We ran transition-state theory on rev-vdW-DF2//r2SCAN+rVV10 on the reaction MoOF4 → MoOF3* + F* at a full inhibitor layer of acetylacetone (enol) (bound by Hacac → C5H7O2* + ½ H2; 3.3 per nm²), less one molecule per cell, on bare Mo(110) (1.54 nm² cell, gas at 10 Pa) (remark: not checked against measurements; an upper limit; its electronic state is in doubt; with estimated vibrations) and found that its log10 of the reaction probability per collision (400 °C) is 0.0.

When an unsupported 1.46-nm-thick nanosheet with (100) faces, made of PtAl (P2₁3) (12 atomic planes, Al/Pt-terminated top and bottom, each cut 0.92 Å above the next Al/Pt plane, 300 K, J ∥ higher-σ in-plane <100> axis) is calculated with RPBE on rescaled r2SCAN geometries (remark: not checked against measurements), the ballistic conductance per width (Fermi level shifted by -0.2 eV) is 5.19 G₀/nm, the ballistic conductance per width (Fermi level shifted by -0.1 eV) is 5.62 G₀/nm, the ballistic conductance per width (Fermi level shifted by +0.1 eV) is 5.62 G₀/nm and the ballistic conductance per width (Fermi level shifted by +0.2 eV) is 6.45 G₀/nm.

When the reaction O-H* + Hf(NMe2)4 → O-Hf(NMe2)3* + HNMe2 (Hf(NMe2)4 = tetrakis(dimethylamido)hafnium) at a full inhibitor layer of trimethoxy(propyl)silane (bound by Si(nPr)(OMe)3 + H* → SiC5H13O2* + CH4O; 1.6 per nm²), less one molecule per cell, on amorphous Ta₂O₅ film surface with an areal OH density of 4.7/nm² (cell footprint 1.27 nm²) is calculated with optB88-vdW//r2SCAN+rVV10 (remark: not checked against measurements; a higher saddle may lie on the way; an unconfirmed saddle; one patch of a glass that a learned potential made; the slab has a lower form), the transition-state energy (relative to the separated reactants) is -1.54 eV.

We ran r2SCAN+rVV10 on the reaction O-H* + HfCl4 → O-HfCl3* + HCl at a full inhibitor layer of (dimethylamino)trimethylsilane (bound by SiMe3(NMe2) + H* → SiC3H9* + C2H7N; 2.5 per nm²) on amorphous Si₂N₂O with surface coverages of 1.7 nm⁻² for NH₂, 3.4 nm⁻² for OH and 3.4 nm⁻² for NH (cell footprint 1.18 nm²) (remark: not checked against measurements; from a constrained structure, not a true saddle; its edge-sharing tetrahedra may be unusually reactive; one patch of a glass that a learned potential made; the slab has a lower form) and found that its transition-state energy (relative to the separated reactants) is 1.59 eV, its activation barrier (from the adsorbed state) is 2.14 eV and its shift of the transition-state energy by the inhibitor (inhibited less uninhibited surface, each at its best site) is 2.49 eV.

When the reaction O-H* + Zr(NEtMe)4 → O-Zr(NEtMe)3* + HNEtMe (first ligand exchange) on hydroxylated α-Al₂O₃(0001) surface (15.3 bridging OH nm⁻²) (cell cross-section 1.37 nm² parallel to the surface) is calculated with transition-state theory on rev-vdW-DF2//r2SCAN+rVV10 (remark: r2SCAN+rVV10 missed its lab check on barriers), the log10 of the rate constant of crossing the barrier in s⁻¹ (from the adsorbed state, 100 °C) is 8.0, the log10 of the rate constant of crossing the barrier in s⁻¹ (from the adsorbed state, 200 °C) is 8.9, the log10 of the rate constant of crossing the barrier in s⁻¹ (from the adsorbed state, 300 °C) is 9.6 and the log10 of the rate constant of crossing the barrier in s⁻¹ (from the adsorbed state, 400 °C) is 10.0.

We ran optB88-vdW//rev-vdW-DF2 on *CH₃O → *HCHO + *H over Co(0001) (remark: not checked against measurements) and found that its reaction energy (each species adsorbed separately) is 0.48 eV.

When the isolated neutral Cd–Xe diatomic system (most stable electronic state found, E = 0 for the dissociated atoms) is calculated with scalar-relativistic CCSD(T) (remark: not checked against measurements), the interaction energy (1.5 Å apart) is 40.22 eV, the interaction energy (1.6 Å apart) is 28.28 eV, the interaction energy (1.8 Å apart) is 14.44 eV, the interaction energy (2 Å apart) is 7.658 eV, the interaction energy (2.2 Å apart) is 4.214 eV and the interaction energy (2.4 Å apart) is 2.391 eV.

When the complex formed by an O interstitial and a C substitutional in diamond cubic Si (Fd3̄m) (charge 0, Cs symmetry, local vibrational mode: the highest of 5, an asymmetric Si-O-Si stretch) is calculated with r2SCAN, the share of the mode's kinetic energy (on the defect's O) is 0.80, the share of the mode's kinetic energy (on a Si 1.61 Å from the defect's O) is 0.11, the share of the mode's kinetic energy (on a Si 1.63 Å from the defect's O) is 0.09 and the angle of the motion from a ⟨111⟩ direction (for the defect's O) is 5 degrees.

We ran r2SCAN + T-matrix and Boltzmann transport on a Mg-on-In substitution in cubic InAs (F4̄3m) (1E20 defects/cc, defect charge -1, free-carrier scattering off) (remark: this method missed its lab check on dopants that give free carriers; the defect's scattering is probably a little low; the change in the bonds probably reaches beyond the atoms calculated; the host's gap nearly or wholly closes in this functional) and found that its mean phonon-defect scattering rate (0.5 THz) is 0.064 ns⁻¹, its mean phonon-defect scattering rate (1 THz) is 1.6 ns⁻¹, its mean phonon-defect scattering rate (1.5 THz) is 17 ns⁻¹ and its mean phonon-defect scattering rate (2 THz) is 49 ns⁻¹.

We ran a mean-field microkinetic model on r2SCAN+rVV10//rev-vdW-DF2 (worse than guessing on published processes) on thermal ALD of Ru on Ru(0001) from Ru(CO)5, then HI, then H2 (doses: 10 Pa for 2 s then 100 Pa for 10 s then 100 Pa for 10 s, with 5 s purges) (remark: this model missed its lab check; the model has no sink for the precursor's carbon, so any that stays limits growth; unlimited, CVD-like growth from an endless supply of gas) and found that its net Ru growth per cycle (100 °C) is 1.9 atoms/nm².

When gaseous Mg(NH2)(OtBu) (name: amido(tert-butoxo)magnesium) is calculated with binary-encounter-Bethe (BEB) theory on Hartree-Fock orbitals with an ωB97M-V threshold (remark: not checked against measurements), the peak total electron-impact ionization cross section is 17.4 Å² and the electron energy at the peak of the ionization cross section is 76 eV.

We ran transition-state theory with Eckart tunneling on r2SCAN-D4//ωB97X-D3(BJ) on the homogeneous gas-phase silylation step TiI₄ + Si₂Cl₆ → Ti(SiCl₃)I₃ + SiCl₃I (remark: not checked against measurements) and found that its log10 of the rate constant in cm³ molecule⁻¹ s⁻¹ (100 °C, high-pressure limit) is -49.7, its log10 of the rate constant in cm³ molecule⁻¹ s⁻¹ (200 °C, high-pressure limit) is -42.5, its log10 of the rate constant in cm³ molecule⁻¹ s⁻¹ (300 °C, high-pressure limit) is -37.8 and its log10 of the rate constant in cm³ molecule⁻¹ s⁻¹ (400 °C, high-pressure limit) is -34.5.

When a free-standing (110) film of 8 cation layers cut from monoclinic (P21/c) ZrO2 (with 1 H2O taken up on each face per 39 Å² cell) is calculated with r2SCAN+rVV10 (remark: not checked against measurements; sensitive to the arrangement of H; the k-mesh can miss a band edge), the electron affinity (from the bulk band edge, mean of both faces) is 2.73 eV.

We ran r2SCAN on MoSi₂ (I4/mmm) (C11b-type, [001] compression, transverse and shear stresses relaxed) and found that its true compressive stress (at 0.8% compressive strain) is 4.19 GPa, its true compressive stress (at 2% compressive strain) is 11.0 GPa, its true compressive stress (at 4% compressive strain) is 23.9 GPa, its true compressive stress (at 6% compressive strain) is 38.8 GPa, its true compressive stress (at 8% compressive strain) is 56.0 GPa and its true compressive stress (at 10% compressive strain) is 73.8 GPa.

We ran r2SCAN on a neutral Al vacancy in Al3Sc (Pm-3m) (remark: not checked against measurements) and found that its formation energy (against bulk Al) is 1.51 eV.

We ran transition-state theory on ωB97M-V//r2SCAN+rVV10 on bis(ethylcyclopentadienyl)ruthenium adsorbed on a full inhibitor layer of 1,3-dimethylimidazol-2-ylidene (bound by IMe + H* → C5H9N2*; 0.7 per nm²) on amorphous SiO₂ film surface with an areal OH density of 4.1/nm² (1.45 nm² supercell, gas pressure 10 Pa) (remark: not checked against measurements; one patch of a glass that a learned potential made; the slab has a lower form; with estimated vibrations) and found that its log10 of the equilibrium fractional coverage by the intact molecule, ignoring reactions (250 °C) is -4.1.

When LaB6 (Pm-3m) (r2SCAN structure) is calculated with LAK, the mean Fermi velocity is 10.7 ×10⁵ m/s.

When gaseous SiF3(OAc) (name: (acetato)trifluorosilane) is calculated with ωB97X-D3(BJ), the zero-point energy is 1.693 eV.

When the reaction PH2* → PH* + H* (decomposition of an adsorbed fragment; the group's H moves to a surface Si atom that is two bonds from its site) at two neighbouring atoms of a step's edge (Si-PH2 and bare Si) on H-covered 4H-SiC(0001̄) with bilayer steps, apart from the reacting sites (cell cross-section 2.62 nm² parallel to the surface) is calculated with HSE06-D3(BJ)//r2SCAN+rVV10 (remark: r2SCAN+rVV10 missed its lab check on barriers), the activation barrier is 0.40 eV and the reverse barrier is 0.72 eV.

We ran r2SCAN+rVV10 on tricarbonyl(1,3-cyclohexadiene)ruthenium adsorbed on bare Cu(111) (molecular adsorbate, areal density 1.14 nm⁻²) (remark: at best metastable, as a reacted form is lower in r2SCAN+rVV10) and found that its net Bader charge on the adsorbate is -0.34 e and its work function change on adsorption is -1.27 eV.

When the reaction O-H* + Ru(EtCp)(dmpd) → O-Ru(EtCp)* + Hdmpd (Ru(EtCp)(dmpd) = (2,4-dimethylpentadienyl)(ethylcyclopentadienyl)ruthenium) on β-Si3N4(0001) with 6.0 OH and 6.0 NH per nm² (1.50 nm² cell, gas at 10 Pa) is calculated with transition-state theory on HSE06-D3(BJ)//r2SCAN+rVV10 (remark: r2SCAN+rVV10 missed its lab check on sticking probabilities; the slab has a lower form), the log10 of the net rate per site in s⁻¹, ignoring competing reactions (150 °C) is -8.1, the log10 of the net rate per site in s⁻¹, ignoring competing reactions (250 °C) is -5.4, the log10 of the net rate per site in s⁻¹, ignoring competing reactions (350 °C) is -3.8 and the log10 of the net rate per site in s⁻¹, ignoring competing reactions (450 °C) is -3.1.

When I in place of one W atom 3.1 Å below the Si-terminated tetragonal WSi2(112) surface is calculated with rev-vdW-DF2 (remark: this method missed its lab check on pure metals; metastable, as a structure with a displaced host atom lies over 1 eV lower; reference state: metastable, as a structure with a displaced host atom lies lower), the segregation energy (from the like site 5.1 Å deep, negative if this site is favored) is -1.22 eV.

We ran transition-state theory on ωB97M(2)//PBE0-D3(BJ) on the gas-phase reaction Ge(tBu)Cl3 → GeHCl3 + Me2C=CH2 (remark: not checked against measurements) and found that its log10 of the high-pressure rate constant in s⁻¹ (200 °C) is -27.5, its log10 of the high-pressure rate constant in s⁻¹ (300 °C) is -20.4 and its log10 of the high-pressure rate constant in s⁻¹ (400 °C) is -15.3.

We ran rev-vdW-DF2 on C_Ni in NiSi(111) (Ni/Si-terminated, site depth 0.3 Å) (b < a < c setting, C relaxes off-site) (remark: this method missed its lab check on pure metals) and found that its substitution energy (C taken from gaseous CH4 minus 2 H2, Ni returned to ferromagnetic solid Ni) is 3.21 eV and its segregation energy (from the like site 4.0 Å deep, negative if this site is favored) is -0.74 eV.